- NiLi7 (Fm-3m), on the lattice of NiAg7: PBEsol density of states N(E) averaged over approximately E_F ± 0.2 eV 0.437 states/eV per atom, highest spin moment of any atom 0.000 Bohr magnetons